Calculated properties

VRu$_{2}$ [Immm], ε$_{biax}$ = +1.6% in the (100) plane; r2SCAN meta-GGA; longest Ru bond length in the first coordination shell: 2.773 angstrom; ε$_{zz}$ (z normal to the (100) plane): -1.330 %
MgRuGa [Pmmm]; r2SCAN meta-GGA; longest Ru bond length in the first coordination shell: 2.950 angstrom
Ru$_{2}$AgCu$_{3}$ [Amm2], at 6 GPa; r2SCAN meta-GGA; longest Ru bond length in the first coordination shell: 2.829 angstrom; relative change in volume ΔV/V$_{0}$: -2.972 %
RuGa$_{2}$ [Fddd], ε$_{biax}$ = +1% in the (100) plane; r2SCAN meta-GGA; longest Ru bond length in the first coordination shell: 2.737 angstrom; ε$_{zz}$ (z normal to the (100) plane): -0.648 %